[LDA] hexagonal TiFeP [P-62m]: DOS near EF (about ±0.4 eV) = 0.778 states/eV per atom
[HSE06] monoclinic PtPdV6SiGe3 [Pm]: calculated bandgap = 0.00 eV
[r²SCAN+D3(BJ)] triclinic Pt10Se15STe4 [P1]: DOS near EF (about ±0.4 eV) = 0.250 states/eV per atom
[HSE06] tetragonal MoNi2Zn [P4/mmm]: calculated bandgap = 0.00 eV
[MS1] Cd8SeS3Te4 [Pm]: hole conductivity effective mass (directional harmonic mean) = 0.198 m_0
[PBEsol] tetragonal Pd5SnSe [P4/mmm], Pb substitutional on Sn (Pb_Sn), 1/4 substitution: energy of substitution = 1.00 eV
[HSE06] monoclinic BaIrO3 [C2/m], Au substitutional on Ir (Au_Ir) (site 4 of 4), 1/6 substitution: net μ_spin per cell = 4 μB, largest on-site spin moment = 0.778 μB
[BLYP] trigonal PtCu2Al2 [P3m1]: DOS near EF (about ±0.2 eV) = 0.321 states/eV per atom
[HSE06] monoclinic FeAl5 [P21/m], neutral Al-site vacancy (V_Al) (site 4 of 4), cell size N_atoms = 36: DOS near EF (about ±0.4 eV) = 0.261 states/eV per atom
[r²SCAN] rhombohedral Hf2GeSb [R3m]: DOS near EF (about ±0.4 eV) = 0.470 states/eV per atom
[PET-OMat-S (machine-learned potential)] Sc9In3N2 [P-3m1], Bi substituting for In (site 2 of 2), 1 in 6: energy of substitution = 0.28 eV
[N12-SX] (001) monoclinic RbHgBr3 surface [C2/m], 20.4-Å-thick slab: CBM depth below vacuum = 3.42 eV
[PBEsol] monoclinic Cd2Si2AsP3 [C2]: longitudinal wave velocity of the polycrystalline aggregate = 5.472 km s⁻¹, polycrystalline shear wave velocity = 2.972 km s⁻¹, ΘD (elastic) = 354.8 K
[r²SCAN] (100) orthorhombic NiSeO3 surface [Pnma], 5.8-Å-thick slab (remark: not the ground state): largest on-site spin moment = 1.665 μB
[LDA] (001) orthorhombic KInS surface [Cmcm], 6.0-Å-thick slab: CBM depth below vacuum = 2.60 eV
[RPA@r²SCAN] orthorhombic Hf2Ti2N [Cmmm]: E_f = -0.74 eV/atom